DFT results

r2SCAN predicts that a neutral missing Al atom (VAl) (site 4 of 5) in Ba2Al7Ge in P-4m2 (40-atom supercell, elemental reference states) has a defect formation energy of 1.1 eV.
PBEsol gives Pt substituting for Pd (next to 8 Mg, 1 Ni and 5 Pd) in Mg5Pd4Ni in P4/mmm (1 in 16) a mean density of states in a window of roughly ±0.4 eV centred on EF of 0.330 states/eV per atom.
r2SCAN gives the HfTa2C2(010) surface in Immm (6.5 Å thick) a workfunction of 3.7 eV.
r²SCAN+SOC gives the (100) surface of SrMg2Ag4 in I4/mmm (10.7 Å film) (remark: doubtful: it includes the strain energy of another functional's geometry) a specific surface energy of 1.0 J m⁻².